Simulation summary

1. NiRuGe4 (R-3m), (11-20) facet, 4.1 Å film: PBEsol WF 4.6 eV
2. AgCuAl (I4mm), (100) surface, 11.0 Å film: PBE (remark: doubtful) density of states within about 0.2 eV of the Fermi energy 0.301 states/eV per atom
3. TiZrSi4 (Amm2), (010) facet, 3.6 Å film: revPBE WF 4.2 eV
4. Zr2CS MAX phase: r2SCAN density of states within about 0.4 eV of the Fermi energy 0.191 states/eV per atom
5. GeSiO4 (Cmmm), (010) facet, 6.1 Å film: HSE06@PBE IP 9.3 eV
6. rutile IrO2, substitutional fluorine on the oxygen site, 1 in 16: rSCAN density of states within about 0.4 eV of the Fermi energy 0.464 states/eV per atom
7. VTa2CN2 (Amm2), (010) facet, 9.0 Å film: PBE mean nearest-neighbor separation 1.972 Å, height difference between the highest and lowest nuclei in the film 7.769 Å, shortest interatomic distance 1.868 Å
8. VNbTa2O10 (Pm): r2SCAN (remark: doubtful) effective mass of electrons 2.04 mₑ
9. Ti4Al2CN (P-3m1): LDA (remark: doubtful: it includes the strain energy of another functional's geometry) E_form -1.1 eV/atom
10. BiNa3O4 (P2/c), substitutional tin on the bismuth site, 1 in 4: PET-OMat-S (machine-learned potential) ΔE_sub -0.9 eV
11. AgCu3O2 (R-3m), (0001) surface, 6.2 Å film: PBE calculated smallest valence-to-conduction band gap at the same k-point 1.083 eV
12. CoFeB (Ima2), (010) facet, 5.0 Å film: PBE surface energy σ 3.1 J m⁻²
13. NiPtFe2 (Pmmm): PET-OMat-S (machine-learned potential) Voigt–Reuss–Hill shear modulus 84.34 GPa, E_VRH 218.4 GPa
14. In3Al2P4As (Cm), Hg substituting for In (site 2 of 3), 1 in 9: PBE calculated largest spacing between adjacent energy levels near the Fermi level 1.089 eV, calculated HOMO-LUMO energy gap ΔE_HL 0.000 eV
15. B2NP (R3m), neutral hydrogen interstitial defect, 28-atom cell, from the pure elements: PET-MAD-S 1.6 (machine-learned potential) formation energy 0.8 eV
16. InZn2Sc3O8 (Cm): PBEsol lattice parameter a 17.55 Å, b 3.368 Å, unit cell dimension c 5.874 Å
17. AlGaIn3Sb5 (R3m): r2SCAN lattice parameter a 4.524 Å, unit cell dimension c 55.45 Å, mass density 5.322 g/cm^3, mean nearest-neighbor separation 2.741 Å, shortest interatomic distance 2.656 Å
18. AlLuO3 (I4/mcm): SevenNet-l3i5 (machine-learned potential) E_form -3.3 eV/atom
19. NbTaP2 (Pc), (010) facet, 4.7 Å film: PBEsol surface energy σ 2.3 J m⁻²
20. alpha-cristobalite GeO2 (P41212), neutral F interstitial, 24-atom cell: r2SCAN total spin magnetic moment of the cell 1 μB, largest local magnetic moment (spin contribution) 0.426 μB
21. zinc-blende GaN (F-43m), substitutional carbon on the nitrogen site, 1 in 16: PBE+D3(BJ) (remark: doubtful) total spin magnetic moment of the cell 0.338 μB, largest local magnetic moment (spin contribution) 0.083 μB
22. NbTiSiGe (Cm), substitutional scandium on the titanium site, 1 in 8: PBE lattice parameter a 8.907 Å, b 3.644 Å, unit cell dimension c 4.661 Å, average bond length at the dopant site (12 nearest neighbors) 2.907 Å, relative change in mean atomic volume 0.915 %
23. Hf4C3N (Pm-3m), substitutional niobium on the hafnium site (next to 6 C), 1 in 16: PBE ΔE_sub 0.7 eV
24. FeB-type HfSi (Pnma), neutral Si interstitial, 32-atom cell: r2SCAN density of states within about 0.4 eV of the Fermi energy 0.315 states/eV per atom
25. AgP2VSe6 (C2), atomically thin sheet, 1 layer: r2SCAN+D3(BJ) (remark: doubtful: the cells may differ in a second way, such as a distortion that only some of them made, so their differences needn't come from the stated change) electron affinity χ 5.1 eV
26. B3 MgSe, (110) facet, 4.2 Å film: HSE06@PBE calculated band gap 4.0 eV; vs measured: bulk MgSe (zinc blende, F-43m): band gap 4.05 eV (300 K)
27. CuAgLi4Sb2 (R3m), (11-20) facet, 9.2 Å film: r2SCAN+D4 electron affinity χ 3.0 eV
28. TiTa2C3 (Immm), neutral carbon vacancy defect (site 2 of 2), 30-atom cell: r2SCAN average outward movement of the atoms coordinating the defect site 0.095 Å, maximum atomic displacement in the host lattice 0.111 Å
29. diamond cubic Si (Fd-3m), (001) surface, 5.4 Å film, hydrogen-capped: HSE06@PBE calculated band gap 2.7 eV; vs measured: bulk Si (Fd-3m): band gap 1.11 eV (300 K)
30. La2O2Te (I4/mmm), (101) surface, 11.8 Å film: HSE06 electron affinity χ 1.1 eV
31. Ti2ZrCN2 (P3m1), (11-20) surface, 9.3 Å film: PBEsol density of states within about 0.2 eV of the Fermi energy 0.449 states/eV per atom
32. Pt8GeSi3 (C2/m): SevenNet-0 (machine-learned potential) (remark: doubtful) E_form -0.6 eV/atom